Simulation summary

| compound | symmetry | theory | result |
|---|---|---|---|
| cubic LiLuNiSi | F-43m | MACE-MPA-0 (machine-learned potential) | mean atomic volume 15 Å³ per atom |
| rhombohedral LaSI (lanthanum sulfide iodide) | R-3m | LDA+U+SOC | calculated energy gap 2.3 eV |
| tetragonal Co4Ge6Ti | I-42m | PET-OMat-S (machine-learned potential) | mean atomic volume 15 Å³ per atom |
| tetragonal Mg2Se4Sn | I-42m | HSE06 | mean atomic volume 29 Å³ per atom |